Calculated properties

We ran DFT-LDA on Hg4S3Te in P-4m2 (remark: doubtful: it includes the strain energy of another functional's geometry) and found that its E_f is -0.22 eV/atom.
We ran DFT-LDA on tetragonal CuAg2PS4 in I-4 and found that its E_f is -0.31 eV/atom.